Computed values

bare Mo(110) slab, reaction [C2H5O]* + Mo(PhEt)2 → [C2H5O]Mo(PhEt)* + PhEt (Mo(PhEt)2 = bis(ethylbenzene)molybdenum) at a full inhibitor layer of ethanol (bound by EtOH → C2H5O* + ½ H2; 5.9 per nm²), less one molecule per cell,, 1.54 nm² cell by r²SCAN+rVV10 (remark: not checked against measurements; from a constrained structure, not a true saddle; the reference layer relaxed to a lower form) -> transition-state energy (relative to the separated reactants) 2.09 eV, activation barrier (from the adsorbed state) 2.89 eV
methylated a-SiO2 (SiOCH model) with 2.8 Si-CH3 and 1.4 OH per nm², reaction [C5H15N2Si]* + Ru(tmm)(CO)3 → [C5H15N2Si]Ru(tmm)(CO)2* + CO (Ru(tmm)(CO)3 = tricarbonyl(trimethylenemethane)ruthenium) at a full inhibitor layer of tris(dimethylamino)(methyl)silane (bound by SiMe(NMe2)3 + H* → SiC5H15N2* + C2H7N; 0.7 per nm²), 1.45 nm² cell by rev-vdW-DF2//r²SCAN+rVV10 (remark: not checked against measurements; an unconfirmed saddle; one patch of a glass that a learned potential made; the slab may have a lower form) -> transition-state energy (relative to the separated reactants) 1.51 eV, activation barrier (from the adsorbed state) 2.00 eV
bare W(110) slab, reaction [CH2O]* + Hf(NEtMe)4 → NEtMe* + [CH2O]Hf(NEtMe)3* (Hf(NEtMe)4 = tetrakis(ethylmethylamido)hafnium) at a full inhibitor layer of trimethoxy(propyl)silane (bound by Si(nPr)(OMe)3 → SiC5H13O2* + CH2O* + ½ H2; 2.0 per nm²), 1.48 nm² cell by rev-vdW-DF2//r²SCAN+rVV10 (remark: not checked against measurements; other bonds change too) -> transition-state energy (relative to the separated reactants) 1.66 eV, activation barrier (from the adsorbed state) 2.52 eV, reaction energy (from the separated reactants to the adsorbed products) 0.48 eV
bare TiN(100) slab, reaction Ru(EtCp)2 → C14H17Ru* + H* (by C-H scission, on the surface's metal atoms; Ru(EtCp)2 = bis(ethylcyclopentadienyl)ruthenium) at a full inhibitor layer of pivalic acid (bound by tBuCOOH → C5H9O2* + ½ H2; 3.9 per nm²), 1.78 nm² cell by rev-vdW-DF2//r²SCAN+rVV10 (remark: not checked against measurements; from a constrained structure, not a true saddle; the reference layer relaxed to a lower form) -> transition-state energy (relative to the separated reactants) 2.76 eV, shift of the transition-state energy by the inhibitor (inhibited less uninhibited surface, each at its best site) 2.27 eV